| crystal | space group | method | largest spin magnetic moment in an atom-centered sphere [μB] | splitting between spin-up and spin-down bands averaged over the top 1 eV of filled states [eV] | mean spin splitting ⟨ΔE_s⟩ of the empty bands (lowest 1 eV) [eV] | maximum current spin polarization [%] | energy change from the most favourable altermagnetic order to the most favourable competing order [meV per magnetic atom] |
|---|---|---|---|---|---|---|---|
| Zr₃Co₂NiAl₃ | #189 | r²SCAN | 1.04 | 0.012 | 0.009 | 0.0 | 14 |